We ran r2SCAN+rVV10 on non-crystalline SiLaBON (18.6 at.% Si, 13 at.% La, 5.6 at.% B, 57.7 at.% O and 5 at.% N) (remark: a learned potential made the glass) and found that its mass density (ρ) is 4.088 g/cm^3, its tensile modulus is 73.9 GPa, its average coordination number of the cations is 4.96, its avg. bond length is 2.072 angstrom and its formation energy per atom is -3.07 eV/atom.
When amorphous Zn47Hf24Sn23In6 oxide is calculated with r2SCAN+rVV10 (remark: a learned potential made the glass), the mass density (ρ) is 7.164 g/cm^3, the tensile modulus is 121 GPa, the average coordination number of the cations is 5.36, the avg. bond length is 2.063 angstrom and the formation energy per atom is -2.25 eV/atom.